Simulation summary

SbAsOSeS (space group P2_1/c, no. 14) / r2SCAN+D4 / theoretical density: 4.82 g/cm^3 / energy above the lowest-energy combination of other phases: 35 meV/atom
Ba6MnNb4O18 (space group R-3m, no. 166) / r2SCAN meta-GGA / theoretical density: 6.33 g/cm^3 / energy above the lowest-energy combination of other phases: 23 meV/atom / atomisation energy per atom: 6.27 eV/atom
CeThO4 (space group P-3m1, no. 164) / r2SCAN+rVV10 / theoretical density: 8.67 g/cm^3 / atomisation energy per atom: 7.62 eV/atom
PbHg10Ge4Te20 (space group I-4, no. 82) / r2SCAN meta-GGA / theoretical density: 7.02 g/cm^3 / energy above the lowest-energy combination of other phases: 25 meV/atom / atomisation energy per atom: 2.10 eV/atom
ZnPtTe4 (space group P2/m, no. 10) / r2SCAN+D4 / theoretical density: 8.48 g/cm^3 / energy above the lowest-energy combination of other phases: 116 meV/atom / total DOS at the Fermi energy: 0.39 per eV per atom
AlP (aluminum phosphide) (space group P6cc, no. 184) / r2SCAN meta-GGA / theoretical density: 1.90 g/cm^3 / atomisation energy per atom: 4.09 eV/atom; vs measured: AlP (F-43m): density 2.42 g/cm³, cohesive energy 4.26 eV per atom (bulk 3D crystal)
ZrSn3O8 (space group Pmn2_1, no. 31) / r2SCAN meta-GGA / theoretical density: 6.48 g/cm^3 / energy above the lowest-energy combination of other phases: 18 meV/atom / atomisation energy per atom: 5.50 eV/atom
La7Cu6RhO21 (space group R-3) / r2SCAN meta-GGA / theoretical density: 7.28 g/cm^3 / energy above the lowest-energy combination of other phases: 5 meV/atom / atomisation energy per atom: 5.59 eV/atom
MnGe2 (space group I4/mcm) / r2SCAN meta-GGA / theoretical density: 7.30 g/cm^3 / energy above the lowest-energy combination of other phases: 172 meV/atom / atomisation energy per atom: 3.59 eV/atom / total DOS at the Fermi energy: 0.46 per eV per atom
V5HTe4 (space group I4/m, no. 87) / DFT (PBEsol) / theoretical density: 7.16 g/cm^3 / energy above the lowest-energy combination of other phases: -1 meV/atom / total DOS at the Fermi energy: 0.62 per eV per atom
Ca5O(PO4)3 (space group P6_3/m, no. 176) / r2SCAN meta-GGA / theoretical density: 3.15 g/cm^3 / energy above the lowest-energy combination of other phases: 27 meV/atom / atomisation energy per atom: 5.80 eV/atom
Hf2Tl3BBi2 (space group P-3m1) / r2SCAN+rVV10 / theoretical density: 11.38 g/cm^3 / atomisation energy per atom: 4.26 eV/atom / total DOS at the Fermi energy: 0.448 per eV per atom
MnZn15Ge16SbAs24P7 (space group P1, no. 1) / r2SCAN meta-GGA / theoretical density: 5.08 g/cm^3 / energy above the lowest-energy combination of other phases: 20 meV/atom / atomisation energy per atom: 3.08 eV/atom / total DOS at the Fermi energy: 0.00 per eV per atom
Ti3WSi4As4 (space group P4mm, no. 99) / r2SCAN meta-GGA / theoretical density: 6.61 g/cm^3 / energy above the lowest-energy combination of other phases: 69 meV/atom / atomisation energy per atom: 4.91 eV/atom / total DOS at the Fermi energy: 0.33 per eV per atom
monoclinic Cu2SiS3 (space group Cc, no. 9) / r2SCAN meta-GGA / theoretical density: 4.00 g/cm^3 / energy above the lowest-energy combination of other phases: 6 meV/atom / atomisation energy per atom: 4.10 eV/atom; vs measured: density 3.63 g/cm³ (low-temperature)
Ir2Al (space group P2/m, no. 10) / r2SCAN meta-GGA / theoretical density: 16.42 g/cm^3 / energy above the lowest-energy combination of other phases: 79 meV/atom / atomisation energy per atom: 6.56 eV/atom / total DOS at the Fermi energy: 0.49 per eV per atom
Pt3Cd7 (space group I4/mmm, no. 139) / r2SCAN meta-GGA / theoretical density: 10.26 g/cm^3 / energy above the lowest-energy combination of other phases: 27 meV/atom / atomisation energy per atom: 2.77 eV/atom / total DOS at the Fermi energy: 0.19 per eV per atom
Li3GaN2 (lithium gallium nitride) (space group Ia-3, no. 206) / r2SCAN meta-GGA / theoretical density: 3.61 g/cm^3 / energy above the lowest-energy combination of other phases: -149 meV/atom / atomisation energy per atom: 3.52 eV/atom; vs measured: density 3.35 g/cm³ (cubic, experimental, not X-ray density)
MgTi4C2N3 (space group P3m1, no. 156) / r2SCAN meta-GGA / theoretical density: 4.55 g/cm^3 / energy above the lowest-energy combination of other phases: 98 meV/atom / atomisation energy per atom: 6.34 eV/atom / total DOS at the Fermi energy: 0.13 per eV per atom
HgSn10As30 (space group R-3m, no. 166) / r2SCAN+rVV10 / theoretical density: 5.93 g/cm^3 / energy above the lowest-energy combination of other phases: 28 meV/atom / atomisation energy per atom: 3.13 eV/atom / total DOS at the Fermi energy: 0.23 per eV per atom
ordered Ba1.5Sr0.5C3 (space group P1, no. 1) / r2SCAN+rVV10 / theoretical density: 4.86 g/cm^3 / energy above the lowest-energy combination of other phases: 14 meV/atom / atomisation energy per atom: 5.64 eV/atom
ordered Hf0.5Zr0.5O2 (space group Cmmm, no. 65) / r2SCAN meta-GGA / theoretical density: 7.26 g/cm^3 / atomisation energy per atom: 7.62 eV/atom
IrPt3Si2 (space group I-42d) / r2SCAN meta-GGA / theoretical density: 15.26 g/cm^3 / energy above the lowest-energy combination of other phases: -37 meV/atom / atomisation energy per atom: 6.37 eV/atom / total DOS at the Fermi energy: 0.15 per eV per atom
ZrN (zirconium nitride) (space group P6_3/mmc, no. 194) / r2SCAN meta-GGA / theoretical density: 7.23 g/cm^3 / energy above the lowest-energy combination of other phases: -92 meV/atom / atomisation energy per atom: 7.19 eV/atom / total DOS at the Fermi energy: 0.10 per eV per atom; vs measured: ZrN (Fm-3m): density 7.32 g/cm³ (theoretical density); ZrN (NaCl type, Fm-3m): cohesive energy 7.25 eV per atom